Crystal	Space group	System	Theory	H–Zr bond length at the defect [Å]
ordered Hf0.5Zr0.5O2	Pc	H-Y pair (H_i–Y_Hf), orthorhombic (polar), alternately stacked (001) planes of Hf and Zr, defect charge -2, C1 point symmetry	HSE06 at r2SCAN's lattice	1.995